Computed values

Task: estimate the r2SCAN on PBEsol geometries result for randomly distributed substitutional Re on Al sites in cubic AlRu in Pm-3m, cubic (6% of Al sites, equivalent to 2.8 per 100 total lattice sites).
Answer: Fermi-level DOS per atom 0.69 states/(eV atom)

Task: estimate the PBEsol + non-self-consistent spin-orbit coupling on rescaled r2SCAN geometries result for a free-standing 0.82 nm diameter [001] nanowire of HfSi2 in Cmcm (12 atoms per repeat, as Hf4Si8) (remark: functionals differ widely on its moments).
Answer: Fermi-level DOS per atom 0.885 states/(eV atom)

Q: What does LDA on PBEsol geometries give for randomly placed Hf atoms on Si sites in NiSi in Pnma (12.0 per 100 lattice sites, or 24% of the Si sites) (remark: the lattice partly rebuilt itself on relaxing; a cell changed shape, which a film might not allow; not fully relaxed)?
A: The Fermi-level DOS per atom is 0.42 states/(eV atom).

Q: What does r2SCAN on PBEsol geometries give for randomly distributed substitutional Zr on Rh sites in cubic Rh in Fm-3m, cubic (c = 12.0/100 per lattice site)?
A: The Fermi-level DOS per atom is 1.0 states/(eV atom).

Q: What does RPBE on rescaled r2SCAN geometries give for a free-standing 0.66 nm thick (101) film of Pt2Si in I4/mmm (6 atomic layers, both faces Pt-terminated and cut 0.82 Å above the next Si layer)?
A: The Fermi-level DOS per atom is 0.223 states/(eV atom).

Task: estimate the RPBE on rescaled r2SCAN geometries result for a freestanding 0.44-nm-diameter nanowire oriented along the [001] direction of tetragonal HfAl3 in I4/mmm, tetragonal (tI8 D0₂₂ lattice, 8 atoms per period along the axis, as Al6Hf2) (remark: partly reconstructed from the ideal cut).
Answer: Fermi-level DOS per atom 0.334 states/(eV atom)

Q: What does RPBE on rescaled r2SCAN geometries give for a free-standing 0.79 nm diameter [0001] nanowire of Ta2N in P-3m1 (18 atoms per repeat, as Ta12N6)?
A: The Fermi-level DOS per atom is 0.424 states/(eV atom).

Q: What does r2SCAN on PBEsol geometries give for Rh35Ti65 in the amorphous state (melted and then quenched) (remark: a learned potential made the glass)?
A: The g(E_F) is 1.0 states/(eV atom).

Task: estimate the RPBE on rescaled r2SCAN geometries result for an isolated 1.19 nm thick (111) slab of cubic Au in Fm-3m, cubic (thickness: 5 atomic layers, adsorbate: N (ordered, top side only), coverage: 6.8 atoms/nm²).
Answer: DOS at E_F per conductor atom 0.382 states/(eV atom)

Task: estimate the DFT-r2SCAN result for a freestanding 1.03-nm-diameter nanowire oriented along the [2-1-10] direction of hexagonal Ti in P63/mmc, hexagonal (periodic cell containing 14 atoms) (remark: a lower magnetic state may have been missed; magnetic here, unlike the bulk, perhaps spuriously).
Answer: Fermi-level DOS per atom 1.10 states/(eV atom)

Q: What does DFT-PBEsol give for randomly distributed substitutional Zr on Al sites in hexagonal Al3Zr4 in P6/mmm, hexagonal (14% of Al sites, equivalent to 6.2 per 100 total lattice sites)?
A: The Fermi-level DOS per atom is 0.79 states/(eV atom).

Q: What does LDA on PBEsol geometries give for randomly distributed substitutional Sb on Ta sites in cubic Ta in Im-3m, cubic (c = 12.0/100 per lattice site)?
A: The Fermi-level DOS per atom is 0.93 states/(eV atom).